First-principles data

[r2SCAN on r2SCAN+rVV10 geometries] clean AlN(101̄0) surface, surface Al atom (bonded to 3 N, and to O of the adsorbate; level with the adsorbate-free surface's top heavy atom; Al-N 1.87 to 1.90 Å, Al-adsorbate O 1.88 Å; one of 3 alike) beside intact adsorbed W(CO)6, coverage 1.08 per nm² (remark: at best metastable, as a reacted form is lower; a bond of the surface opens): Bader charge of Al (ground state) = 2.43 e, Bader charge of Al (with the core hole, counting its charge) = 2.71 e, range of the initial-state Al 2p3/2 shifts over the like atoms (highest less lowest) = 0.64 eV